Calculations on B on In's site at the coherent twin boundary on (111) in InP (space group F-43m) (a rotation twin, charge 0, relative to its site in the bulk) with HSE06 on r²SCAN geometries (VASP) (remark: not checked against measurements; a relaxation didn't converge) yield a relative energy of the site in a hexagonally stacked layer 1.3 Å from the fault centre towards the anion-terminated face of 0.046 eV and a site energy ΔE in a cubic stacking environment, 2.1 Å from the centre of the planar defect towards the cation-terminated face of -0.018 eV.